Calculated properties

According to binary-encounter-Bethe (BEB) theory on G0W0 levels//ωB97X-D3(BJ), gaseous RhMeF (name: fluoro(methyl)rhodium) (remark: not checked against measurements) has a total electron-impact ionization cross section at 70 eV of 11.2 Å², a total electron-impact ionization cross section at 100 eV of 11.1 Å², a total electron-impact ionization cross section at 200 eV of 9.28 Å², a total electron-impact ionization cross section at 500 eV of 5.71 Å² and a total electron-impact ionization cross section at 1000 eV of 3.53 Å². At the binary-encounter-Bethe (BEB) theory on G0W0 levels//ωB97X-D3(BJ) level, gaseous RhBr3 (name: rhodium tribromide) (remark: not checked against measurements; a ground state's spin is unsure) shows a total electron-impact ionization cross section at 70 eV of 18.6 Å², a total electron-impact ionization cross section at 100 eV of 17.7 Å², a total electron-impact ionization cross section at 200 eV of 13.7 Å², a total electron-impact ionization cross section at 500 eV of 7.88 Å² and a total electron-impact ionization cross section at 1000 eV of 4.73 Å².